Calculated properties

According to MACE-MPA-0 (machine-learned potential), orthorhombic MnFeB$_2$ (Pmn2$_1$) has a lowest optical phonon at the zone centre (negative if imaginary) of 188.9 cm⁻¹.

At the PET-MAD-S 1.6 (machine-learned potential) level, trigonal PbCdSnTe$_3$ (P3m1) shows a lowest optical phonon at the zone centre (negative if imaginary) of 25.90 cm⁻¹.

At the PET-OMat-S+D3(BJ) (machine-learned potential) level, BiSbSe2I2 (P21/m) shows a lowest optical phonon at the zone centre (negative if imaginary) of 24.34 cm⁻¹.

According to SevenNet-0 (machine-learned potential), rhombohedral AuFeSe$_2$ (R3m) has a lowest optical phonon at the zone centre (negative if imaginary) of 38.90 cm⁻¹.

At the PET-MAD-S 1.6 (machine-learned potential) level, orthorhombic Pd$_2$Pt$_4$Ge$_3$ (Amm2) shows a lowest optical phonon at the zone centre (negative if imaginary) of 39.16 cm⁻¹.

According to MACE-MPA-0 (machine-learned potential), WTiSi2 (Imm2) has a lowest optical phonon at the zone centre (negative if imaginary) of -129.9 cm⁻¹.

At the PET-MAD-S 1.6 (machine-learned potential) level, hexagonal TiNbAlC (P6$_3$mc) shows a lowest optical phonon at the zone centre (negative if imaginary) of 91.90 cm⁻¹.

According to PBEsol, Sc3Al2N5 (C2/m) has a lowest optical phonon at the zone centre (negative if imaginary) of 188.3 cm⁻¹.

According to MEAM (force field), CoAl6 (Immm) has a lowest optical phonon at the zone centre (negative if imaginary) of 102.6 cm⁻¹.

According to PBEsol, rhombohedral HfSiC$_2$ (R3m) has a lowest optical phonon at the zone centre (negative if imaginary) of 123.6 cm⁻¹.

At the PET-OMAD-S (machine-learned potential) level, monoclinic Ta$_2$Nb$_4$C$_3$ (C2/m) shows a lowest optical phonon at the zone centre (negative if imaginary) of 110.6 cm⁻¹.

According to SevenNet-0 (machine-learned potential), orthorhombic PdNiSi (Amm2) (remark: doubtful: it relaxed to a cell whose proportions differ from the given one's by over 8%) has a lowest optical phonon at the zone centre (negative if imaginary) of 49.62 cm⁻¹.

According to PET-OMat-S (machine-learned potential), IrPd2NiGe2 (P-4m2) has a lowest optical phonon at the zone centre (negative if imaginary) of 63.00 cm⁻¹.

At the PBE level, monoclinic CoAuC$_2$Se$_2$ (Pc) shows a lowest optical phonon at the zone centre (negative if imaginary) of 94.89 cm⁻¹.

At the MACE-MPA-0+D3(BJ) (machine-learned potential) level, monoclinic Mo$_3$S$_4$Se$_2$ (Cm) shows a lowest optical phonon at the zone centre (negative if imaginary) of 109.9 cm⁻¹.

According to PBE, W3Ge2Si4 (C2/m) has a lowest optical phonon at the zone centre (negative if imaginary) of 107.3 cm⁻¹.